Simulation summary

BaSrAg<sub>2</sub>Zn<sub>2</sub> (P-3m1) was studied in DFT (PBEsol), where its phonon-limited resistivity at 300 K equals 19.8 μΩ cm.

Within r2SCAN meta-GGA, PdNiAgIn<sub>2</sub> (P3m1) (at p = 4 GPa) is found to have a phonon-limited resistivity at 300 K of 10.0 μΩ cm.

Sc<sub>3</sub>LiIn<sub>3</sub>Si<sub>2</sub> (P-62m) (in the unit cell of Sc<sub>3</sub>CuIn<sub>3</sub>Si<sub>2</sub>) was studied in DFT (PBEsol), where its phonon-limited resistivity at 300 K equals 34.1 μΩ cm.

Within r2SCAN meta-GGA, MoTi<sub>4</sub>C<sub>5</sub> (I4/m) is found to have a phonon-limited resistivity at 300 K of 41.2 μΩ cm.